Simulation summary

formula	symmetry	case	method	remark	result
the gas-phase dissociative ionization e⁻ + ZrF4(AsH3) → ZrF3(AsH3)⁺ + F + 2 e⁻	-	-	PBE0-D3(BJ)//ωB97X-D3(BJ)	not checked against measurements	thermochemical reaction threshold ΔE(0 K) 12.79 eV
GaN	P63mc	ordered alloy with Al on 1 of 6 Ga sites, wurtzite structure, neutral Ga5AlN6 cell of symmetry P31m, in tension along [0001], other stresses relaxed	RPBE	-	true stress at 1% tensile strain 3.14 GPa; true stress at 2.5% tensile strain 7.81 GPa; true stress at 5% tensile strain 15.0 GPa; true stress at 7.5% tensile strain 21.2 GPa; true stress at 10% tensile strain 25.7 GPa; true stress at 12.5% tensile strain 27.5 GPa
clean bixbyite In2O3(111)	-	reaction InCl3* + CO(g) → InCl3(CO)* at a top In atom (originally bonded to 5 O), A = 1.78 nm² per surface cell	RPBE//r²SCAN+rVV10	not checked against measurements; a state may be metastable; the last uptake includes an O atom's return to its site	energy change on ligand uptake -0.19 eV
single Ru adatom on Ru(0001) with 25% of the surface-layer atoms replaced by Sb	-	-	transition-state theory on r²SCAN+rVV10 with PBEsol's prefactor	not checked against measurements; functionals disagree on its spin; the slab's magnetism may be an artefact; the added element's arrangement is assumed	Γ_hop per path in the easiest direction at 25 °C 780 s⁻¹; Γ_hop per path in the easiest direction at 100 °C 63000 s⁻¹; Γ_hop per path in the easiest direction at 250 °C 9.5e+06 s⁻¹; Γ_hop per path in the easiest direction at 400 °C 1.5e+08 s⁻¹
H2O(ads) → OH(ads) + H(ads) on Si-terminated Mo5Si3(110)	-	-	r²SCAN+rVV10//rev-vdW-DF2	the same calculation in rev-vdW-DF2 missed its lab check	activation energy from the adsorbed reactant 0.60 eV; TS energy vs. gas-phase reactant 0.05 eV
t-HfO2 (space group P42/nmc) with 12.5% Si placed in adjacent cation planes in turn, the planes perpendicular to c of the polar phase	-	no external stress, supercell composition Hf28Si4O64	r²SCAN+rVV10	not checked against measurements; the tetragonal cell is distorted, and is tetragonal only on average	Hill average of the bulk modulus, K_H 214 GPa; isotropic aggregate shear modulus, (G_V + G_R)/2 60 GPa
pseudomorphic Cu film on fcc Co(110)	-	2-monolayer film	r²SCAN+rVV10	-	work function 4.30 eV; shortest distance between the first layer and substrate Co atoms 2.52 angstrom; Bader charge per atom in the first layer -0.08 e; absolute value of the Hirshfeld-projected spin moment per atom, top layer 0.03 μB; top-layer ε_d relative to E_F -2.50 eV
the reaction SiFI* → SiI* + F* on Si-terminated hexagonal MoSi2(10-11)	-	-	harmonic transition-state theory on rev-vdW-DF2	this method missed its lab check on barriers	log10 of the reverse rate coefficient in s⁻¹ per surface site at 300 °C, for unit coverages of the reacting species 7.3
C	Fd-3m	As interstitial (As_i)	DD-RSH-CAM	a lower state may be missing; a further charge may be stable; this method missed its lab check	maximum stable charge state 1 e; q_min (lowest stable charge state) 0.00 e
InGaZnO4 (amorphous, quench rate = 270 K/ps)	-	Ga atom (bonded to 4 O; 3.49 Å from the defect) at interstitial H (charge -1; as a hydroxyl; nearest metals Zn at 2.6 Å, In at 2.6 Å, In at 2.7 Å, Ga at 3.0 Å and In at 3.4 Å)	r2SCAN meta-GGA	such values missed their lab check; a learned potential made the glass; metals trap two of the electrons, and in HSE06 such forms are almost never as stable as charge +1	⁷¹Ga NMR quadrupolar coupling parameter C_Q 19.8 MHz; η_Q 0.56
Te substituting for Hf at the 180° domain wall on (010) in ferroelectric orthorhombic (Pca2_1) Hf0.5Zr0.5O2	-	Pbca-type DW (tetragonal-mode reversal, no polar-layer shift), alternating (001) cation planes, charge state 0, defect site (0, 0, 0) of the nonpolar parent, 53 Å² of DW per defect	r²SCAN+rVV10	not checked against measurements	E_b to the domain wall (positive if attractive) 0.029 eV; absolute energy difference between the two domains 0.000 eV
surface reaction CHC_ads → CH_ads + C_ads over Ni(111)	-	-	rev-vdW-DF2	-	C–C separation in the transition state of the bond undergoing scission 1.96 angstrom; magnitude of the imaginary vibrational wavenumber at the saddle point, slab kept rigid 401 cm^-1; net Bader charge of the adsorbate at the transition state -0.78 e; ΔZPE‡ (forward) -0.05 eV
SiH3CH2CHCH2 adsorbate on the Ni/Si-terminated NiSi(111) facet	-	-	optB88-vdW//rev-vdW-DF2	the same calculation in rev-vdW-DF2 missed its lab check on binding energies; some starts fell apart, so it may be short-lived	harmonic Gibbs free energy of adsorption at 10 Pa and 200 °C -0.33 eV; harmonic Gibbs free energy of adsorption at 10 Pa and 300 °C -0.04 eV; harmonic Gibbs free energy of adsorption at 10 Pa and 400 °C 0.25 eV
amorphous HfO2 film on amorphous InGaZn4O7	-	Ga atom (bonded to 3 O at 1.88 to 1.94 Å and 1 N at 1.90 Å; bonded to the added N; at the interface) at an O vacancy with 2 N in place of 2 O beside it (charge 0; 1.1 Å into the amorphous InGaZn4O7 from the interface) in a stack	HSE06 ΔSCF	atoms' shifts narrowly missed their lab check; one small model of the interface; includes a wider rearrangement of the stack	Ga 2p BE shift vs. the same atom without the defect -0.43 eV
otherwise hydrogen-covered silicon (110) face	-	band of the wag of SiH2 bonded to two Si (one mode per cell) at the reacting site before the step Si2H5* → SiH* + SiH4(g) (at two bonded surface atoms (Si-Si2H5 and Si-H)), A_cell = 1.3 nm²	r²SCAN+rVV10	-	harmonic normal-mode frequency 696 cm^-1; harmonic frequency of the deuterated isotopologue (D replacing H) 535 cm^-1
polar orthorhombic Hf0.5Zr0.5O2 (space group 29) with cation-site Y at 6.25% and compensating O vacancies on 1.56% of the O sublattice	-	(111) film, -3% biaxial strain, one Hf15Zr15Y2O63 SQS	DFT-LDA	not checked against measurements	mean strain-clamped static permittivity, electronic plus ionic 24.0; low-frequency dielectric constant along the growth direction at constant strain 23.7; orientationally averaged ε_∞ 5.26; static dielectric tensor component ε_11 at fixed strain, with 1 along the long axis a 19.3; b-axis static k value at fixed strain 23.6; low-frequency dielectric constant along [001], the polar axis, at constant strain 28.9
β-Si3N4	-	C-Mg pair (CSi–MgSi), charge -1, C1 symmetry, local vibrational mode: the 2nd highest of 3 found about its light atoms	RPBE at r²SCAN's lattice	further local modes may be missing	mode frequency (harmonic) 1208 cm^-1
zinc-blende SiGe	F-43m	Hg on Si's site, an ordered alloy, net spin 3 μB at charge +1 and 2 μB at charge 0	HSE06 hybrid DFT	the spin is unsure; such energies were too low in their lab check	vertical optical emission energy, conduction band to defect, charge +1 before capture 0.95 eV; Franck-Condon photoionization energy for hole release from charge +1 0.14 eV
an O vacancy in a stack of orthorhombic Hf0.5Zr0.5O2 between W(001) electrodes with 6.0 more O per nm²	-	2.1 Å from the electrode's outer plane at interface 1, at a site bonded to 1 W + 2 Zr, 7.5×10¹³ per cm²	DFT (PBEsol)	one site in one model	number of electrons the electrode gains from the defect, from Bader analysis 0.84
gas-phase dissociative ionization e⁻ + SiH3(nBu) → SiH3⁺ + nBu + 2 e⁻	-	-	CCSD(T)//ωB97X-D3(BJ)	not checked against measurements	thermochemical reaction threshold ΔE(0 K) 11.71 eV
NH3* on Rh(111) at an acac precoverage of 1.3 nm⁻²	-	1.57 nm² cell, acac: acetylacetonate	optB88-vdW//rev-vdW-DF2	the same calculation in rev-vdW-DF2 missed its lab check on clean surfaces	adsorption energy E_ads (negative = bound) -1.30 eV
Zr substituting for Ni at the Σ9 (221)[1-10] symmetric tilt grain boundary in CsCl-type NiAl	-	substituting for Ni 2.8 Å from the boundary plane, one solute atom per 0.74 nm²	r2SCAN meta-GGA	not checked against measurements; a lower, rearranged form isn't counted	ΔE_seg from a substitutional site in bulk NiAl (negative = attractive) -0.68 eV
cristobalite-like GeSe2	I-42d	Fe substituting for Ge (FeGe)	r²SCAN+rVV10 with HSE06 band edges	a further charge may be stable; this method missed its lab check	maximum stable charge state 1 e; q_min (lowest stable charge state) -2 e
CH3C(C)O adsorbed on the (100) facet of RuAl with Al as the terminating layer	-	-	rev-vdW-DF2	this method missed its lab check	energy of formation from CH4(g), H2O(g) and H2(g) 2.34 eV
Cu	Fm-3m	unsupported (110) film with a thickness of 0.76 nm, made, 6 layers of atoms, upper face decorated with ordered fluorine adatoms (5.5 nm⁻²), J ∥ [001], T = 300 K	PBEsol on rescaled r²SCAN geometries	not checked against measurements	G_ball/W (ΔE_F = -0.2 eV) 6.85 G₀/nm; G_ball/W (ΔE_F = -0.1 eV) 7.47 G₀/nm; G_ball/W (ΔE_F = +0.1 eV) 8.48 G₀/nm; G_ball/W (ΔE_F = +0.2 eV) 7.57 G₀/nm
TiO2 anatase	-	(112) epilayer with -3% biaxial strain, sp. gr. C2/c	r²SCAN+rVV10	not checked against measurements	average bond length d_av of Ti 1.933 angstrom; minimum first-shell bond length R_min of Ti 1.909 angstrom; ECoN(Ti) 6; max. Ti displacement from ideal site 0.07 angstrom; max. O displacement from ideal site 0.06 angstrom
wurtzite Al0.86Sc0.14N(0001) thin-film capacitor with its top and bottom Cu(111) electrodes shorted together	-	8 cation layers thick, ordered alloy with zigzag minority-cation chains, fcc Cu strained to match the film, abrupt interfaces, single domain, layers numbered from the interface the polarization points away from	r²SCAN+rVV10	not checked against measurements	average atoms-in-molecules (AIM) charge per cation in cation layer 1 2.32 e; average atoms-in-molecules (AIM) charge per cation in cation layer 2 2.33 e; average atoms-in-molecules (AIM) charge per cation in cation layer 3 2.34 e; average atoms-in-molecules (AIM) charge per cation in cation layer 4 2.33 e; average atoms-in-molecules (AIM) charge per cation in cation layer 5 2.33 e; average atoms-in-molecules (AIM) charge per cation in cation layer 6 2.33 e
ordered GeSe0.75S0.25	P-1	F substituting for S (FS), ordered alloy, elemental reference states for all atomic chemical potentials	rev-vdW-DF2 with HSE06 band edges	not checked against measurements	formation energy with the Fermi level at midgap -1.43 eV; most stable charge state with the Fermi level at midgap 1 e
the gas-phase reaction PdCp(allyl) + H2 → Pd(allyl)H + CpH	-	-	PBE0-D3(BJ)	-	modulus of the imaginary harmonic frequency of the transition structure 1193 cm^-1; H···H separation in the TS geometry for the bond undergoing cleavage 1.129 angstrom; d_TS(Pd-C), breaking bond 2.850 angstrom; d_TS(C-H), forming bond 1.414 angstrom; d_TS(Pd-H), forming bond 1.649 angstrom
substrate-free HfO2 film 4 cation layers thick, cut parallel to the (011) plane of the monoclinic P21/c crystal	-	zero adsorbate coverage	HSE06 on r²SCAN+rVV10 geometries	not checked against measurements	surface energy (mean of both faces) 1.54 J/m²; energy with respect to the bulk monoclinic (P21/c) phase 893.4 meV per cation; magnitude of the vacuum-level offset between the two faces 0.00 eV
wurtzite BeO	P63mc	P on Be's site, charge +3	DFT (PBEsol)	from a small supercell, whose images affect the defect strongly	nearest-neighbor P–O distance (4 O atoms) 1.56 angstrom
organosilicate glass (SiCOH) with two methyl groups to three Si (modelled as Si27C18O45H54)	-	reaction Si-O + H2O → Si-OH + H-O of one molecule with one Si-O bond, at one 1.61 Å bond picked for a low transition state, with the attacked Si bonded to 4 O, and the leaving O to 2 Si at an angle of 133° to the bond	PBE0-D3(BJ) on r²SCAN+rVV10 geometries	the same calculation in r2SCAN+rVV10 missed its lab check on reaction energies; the glass is a bond-switching model	product-state energy with the free molecule plus empty glass as the zero of energy (negative = more stable) -0.10 eV